Calculated properties

DFT (r2SCAN) predicts that GaInSr<sub>2</sub> (P4/mmm, #123) has an energy of formation of -0.47 eV per atom. DFT (r2SCAN) gives CaPd6Sn6 (Immm) an energy of formation of -0.54 eV per atom. r2SCAN+U gives PuMnTl<sub>2</sub>Cl<sub>8</sub> (P-1, #2) an energy of formation of -1.65 eV per atom. DFT (r2SCAN) gives Sc<sub>4</sub>SnC<sub>2</sub>Bi (P-6m2, #187) an energy of formation of -0.78 eV per atom. DFT (r2SCAN) gives Pt<sub>5</sub>Pd<sub>2</sub>Nb (I4/mmm, #139) an energy of formation of -0.42 eV per atom. DFT (r2SCAN) gives RhMg<sub>7</sub> (R-3m, #166) an energy of formation of -0.12 eV per atom. DFT (r2SCAN) gives CaBa<sub>2</sub>F<sub>8</sub> (C2/m, #12) an energy of formation of -3.37 eV per atom. DFT (r2SCAN) gives GaZnIrCa (C2/m, #12) an energy of formation of -0.54 eV per atom. DFT (r2SCAN) predicts that Al<sub>4</sub>Ru<sub>3</sub>Mn (I4/mmm, #139) has an energy of formation of -0.70 eV per atom. DFT (r2SCAN) gives GaAu<sub>3</sub>Sr<sub>3</sub> (C2/m, #12) an energy of formation of -0.75 eV per atom. DFT (r2SCAN) gives NpTiS3 (Pnma) an energy of formation of -1.88 eV per atom. DFT (r2SCAN) predicts that ZnSn<sub>2</sub>O<sub>10</sub>P<sub>2</sub> (Fdd2, #43) has an energy of formation of -2.04 eV per atom. DFT (r2SCAN) gives Rb3CeF7 (Cm) an energy of formation of -3.50 eV per atom. DFT (r2SCAN) gives Al<sub>3</sub>CoSc (Pnma, #62) an energy of formation of -0.47 eV per atom. DFT (r2SCAN) gives W<sub>3</sub>ZrRb<sub>2</sub>O<sub>12</sub> (R-3m, #166) an energy of formation of -2.59 eV per atom. DFT (r2SCAN) predicts that CuNiZr (I4mm, #107) has an energy of formation of -0.28 eV per atom.